ZnCo2S4 (Fd-3m) / r2SCAN / average Bader volume per Zn atom 13.3 Å3 / average Bader volume per Co atom 9.2 Å3 / average Bader volume per S atom 19.6 Å3
ClI2 (C2) / r2SCAN+rVV10 / average Bader volume per I atom 40.9 Å3 / average Bader volume per Cl atom 29.4 Å3
O7P2Sn (P21/c) / r2SCAN / average Bader volume per Sn atom 9.3 Å3 / average Bader volume per P atom 2.7 Å3 / average Bader volume per O atom 16.3 Å3
AlMn3 (Fm-3m) / r2SCAN / average Bader volume per Mn atom 14.9 Å3 / average Bader volume per Al atom 14.1 Å3